DFT results

crystal  space group  functional  bulk modulus [GPa]  observed
Ni5SnAs2  Immm  DFT (r2SCAN)  162  -
LaGaBiSb  #20  r2SCAN+rVV10  61  -
MnGeO4  #109  r2SCAN+U  250  -
AuGaTe2  #72  DFT (r2SCAN)  18  -
Zr6N5  #12  DFT (r2SCAN)  226  -
FeCo6Ga5  #65  DFT (r2SCAN)  181  -
LaAu2Al3  P6/mmm  DFT (r2SCAN)  107  -
NaLi3Sr2Cd12  #187  DFT (r2SCAN)  40  -
rock-salt SnSb  Fm-3m  r2SCAN+rVV10  61  -
CuMnVO4  #63  r2SCAN+U  121  -
Li3Ni4Ge2  #164  DFT (r2SCAN)  110  -
Rb2BaO2  #60  DFT (r2SCAN)  27  -
Ba7Al13  #164  DFT (r2SCAN)  39  -
CuVF6  #2  DFT (r2SCAN)  30  -
La6UO12  R-3  DFT (r2SCAN)  127  -
Pd5SnTe2  I4/mmm  DFT (r2SCAN)  36  -
CeBN  #63  DFT (r2SCAN)  156  -
CuIn2Se3I  #8  DFT (r2SCAN)  33  -
calcium thiogallate  #66  DFT (r2SCAN)  44  -
LiPtIn4  #140  DFT (r2SCAN)  66  -
BeCN2  I-4m2  r2SCAN+rVV10  129  -
BiPtSbO6  #163  r2SCAN+rVV10  158  -
LaNbSi3  #194  DFT (PBEsol)  124  -
YNiSb  #216  r2SCAN+rVV10  101  -
ZnIn5S8  #216  DFT (PBEsol)  68  -
Mn24Al5  I-43m  DFT (r2SCAN)  75  -
zinc-blende indium antimonide  #216  r2SCAN+rVV10  46  bulk modulus = 46.6 GPa (293 K)
Cd2TeS  #160  r2SCAN+rVV10  50  -
Sc3As2S  #71  DFT (r2SCAN)  95  -
ZnCoFe4O8  #160  r2SCAN+U  188  -
Sc3AlB4  #187  DFT (r2SCAN)  139  -
SrCu2GeS4  P3221  DFT (r2SCAN)  65  -